| Compound | Method | Remark | Thermochemical threshold energy at 0 K [eV] |
|---|---|---|---|
| ionizing collision of an electron with a free HfCl2(NH2) molecule producing HfCl(NH2) + Cl⁺ + 2e | CCSD(T)//ωB97X-D3(BJ) | not checked against measurements; the spin-orbit correction may lower a closed shell slightly too much | 17.96 |